When a neutral tin vacancy in Ag5 In1 Sn1 (P4/mmm, tetragonal) (periodic cell with 28 atoms) is calculated with TM (remark: doubtful), the density of electronic states g(E) within roughly 0.4 eV on either side of the Fermi level is 0.366 states/eV per atom.
We ran DFT-r2SCAN on Ca1 Co4 La1 P4 (P4/mmm, tetragonal) and found that its density of electronic states g(E) within roughly 0.4 eV on either side of the Fermi level is 0.517 states/eV per atom, its spin polarization near the Fermi level is 15.49 % and its largest local magnetic moment (spin contribution) is 0.755 μ_B.
When neutral interstitial nitrogen in Ba1 Ge4 Rh6 (P-6m2, hexagonal) (periodic cell with 33 atoms) is calculated with DFT-HSE06, the density of electronic states g(E) within roughly 0.4 eV on either side of the Fermi level is 0.279 states/eV per atom.
When neutral selenium on the bismuth site (site 1 of 2) in Bi2 Ni3 Se2 (C2/m, monoclinic) (periodic cell with 28 atoms) is calculated with DFT-PBEsol, the density of electronic states g(E) within roughly 0.4 eV on either side of the Fermi level is 0.431 states/eV per atom.
We ran TM on neutral niobium on the titanium site in As2 Nb1 Si2 Ti1 (P4mm, tetragonal) (periodic cell with 24 atoms) and found that its density of electronic states g(E) within roughly 0.4 eV on either side of the Fermi level is 0.285 states/eV per atom.
When MgPt2Zn2Ga2 (R-3m) is calculated with r2SCAN+rVV10, the density of electronic states g(E) within roughly 0.4 eV on either side of the Fermi level is 0.246 states/eV per atom.
We ran DFT (LDA) on Mo4 Nb1 Ta3 (P4/mmm, tetragonal) and found that its density of electronic states g(E) within roughly 0.4 eV on either side of the Fermi level is 0.696 states/eV per atom.
When bromine on the tellurium site in CdI2-type HfTe2 (1 of 18 replaced) is calculated with rev-vdW-DF2, the density of electronic states g(E) within roughly 0.4 eV on either side of the Fermi level is 0.292 states/eV per atom.
When neutral gallium on the titanium site (next to 10 Ga and 2 Ti) in Ga5 Ti3 (Pmmm, orthorhombic) (periodic cell with 32 atoms) is calculated with DFT-PBEsol, the density of electronic states g(E) within roughly 0.4 eV on either side of the Fermi level is 0.510 states/eV per atom.
We ran MS-PBEl on magnesium on the germanium site in A15 Mo3Ge (1 of 8 replaced) and found that its density of electronic states g(E) within roughly 0.4 eV on either side of the Fermi level is 0.491 states/eV per atom.
When NbNiAl2 (I-4m2) is calculated with DFT-r2SCAN, the density of electronic states g(E) within roughly 0.4 eV on either side of the Fermi level is 0.790 states/eV per atom.
We ran rev-vdW-DF2 on LaPt2Zn2 (P4/mmm) and found that its density of electronic states g(E) within roughly 0.4 eV on either side of the Fermi level is 0.461 states/eV per atom.
When phosphorus on the arsenic site in As1 Co1 Sc2 (Amm2, orthorhombic) (1 of 6 replaced) is calculated with r2SCAN+rVV10, the density of electronic states g(E) within roughly 0.4 eV on either side of the Fermi level is 0.672 states/eV per atom.
We ran TM on the neutral titanium self-interstitial in Fe1 In2 Ti6 (P-62m, hexagonal) (periodic cell with 27 atoms) and found that its density of electronic states g(E) within roughly 0.4 eV on either side of the Fermi level is 1.125 states/eV per atom.
We ran DFT-PBEsol on sodium on the tantalum site in rock-salt TaC (1 of 27 replaced) and found that its density of electronic states g(E) within roughly 0.4 eV on either side of the Fermi level is 0.282 states/eV per atom.
When Pd5 V3 (Cmmm, orthorhombic) is calculated with r2SCAN+D3(BJ) (remark: doubtful: the cells may be in different spin or electronic states, so their differences needn't come from the stated change), the density of electronic states g(E) within roughly 0.4 eV on either side of the Fermi level is 1.038 states/eV per atom.